First-principles data

| compound | case | method | remark | result |
|---|---|---|---|---|
| non-crystalline SiO2 with 4.1 surface OH groups per square nanometer | reaction O-H* + HfCp(NMe2)3 → O-Hf(C5H5)(NMe2)2* + HNMe2 (HfCp(NMe2)3 = (cyclopentadienyl)tris(dimethylamido)hafnium) at a full inhibitor layer of (dimethylamino)trimethylsilane (bound by SiMe3(NMe2) + H* → SiC3H9* + C2H7N; 2.8 per nm²), less one molecule per cell,, cell footprint 1.45 nm², gas pressure set to 10 Pa | transition-state theory on rev-vdW-DF2//r2SCAN+rVV10 | not checked against measurements; one patch of a glass that a learned potential made; the slab has a lower form; with estimated vibrations | Arrhenius activation energy of the reaction from the adsorbed state (250 °C) 0.20 eV; log10 of the rate constant of the reaction from the adsorbed state in s⁻¹ (250 °C) 9.5; log10 of the reverse rate constant in s⁻¹ (250 °C) 12.2; log10 of the reaction probability per collision (250 °C) -4.0 |
| non-crystalline RuO2 skin on Ru(0001) carrying 3.8 OH groups per nm² (native oxide of ruthenium, modelled) | reaction HfCl4 → HfCl3* + Cl*, cell footprint 1.57 nm², gas pressure set to 10 Pa | transition-state theory on r2SCAN+rVV10 | this method missed its lab check on sticking probabilities; from a constrained structure, not a true saddle; includes a change of the surface's moments; one patch of a glass that a learned potential made; with estimated vibrations | Arrhenius activation energy of the reaction from the adsorbed state (250 °C) 0.30 eV; log10 of the prefactor of the reaction from the adsorbed state in s⁻¹ (250 °C) 11.8; log10 of the rate constant of the reaction from the adsorbed state in s⁻¹ (250 °C) 9.0; log10 of the forward rate per site in s⁻¹, ignoring the reverse reaction (250 °C) 4.1 |
| non-crystalline Al2O3 with 7.2 surface OH groups per square nanometer | reaction O-H* + Zr(NMe2)4 → O-Zr(NMe2)3* + HNMe2 (Zr(NMe2)4 = tetrakis(dimethylamido)zirconium), cell footprint 1.11 nm², gas pressure set to 10 Pa | transition-state theory on rev-vdW-DF2//r2SCAN+rVV10 | this method missed its lab check on sticking probabilities; crowded by its periodic images; includes a surface proton's move; one patch of a glass that a learned potential made; the slab has a lower form | Arrhenius activation energy of the reaction from the adsorbed state (250 °C) 0.06 eV; log10 of the rate constant of the reaction from the adsorbed state in s⁻¹ (250 °C) 11.2 |
| amorphous Si3N4 with 4.3 F and 4.3 NH per nm² | reaction N-H* + SiMe3(NMe2) → N-SiMe3* + HNMe2 (SiMe3(NMe2) = (dimethylamino)trimethylsilane), 1.16 nm² cell, gas at 10 Pa | transition-state theory on optB88-vdW//r2SCAN+rVV10 | r2SCAN+rVV10 missed its lab check on sticking probabilities; its edge-sharing tetrahedra may be unusually reactive; one patch of a glass that a learned potential made; the slab has a lower form | Arrhenius activation energy of the reaction from the adsorbed state (250 °C) 1.18 eV; log10 of the rate constant of the reaction from the adsorbed state in s⁻¹ (250 °C) 0.3; log10 of the reverse rate constant in s⁻¹ (250 °C) -2.8; log10 of the reaction probability per collision (250 °C) -10.0 |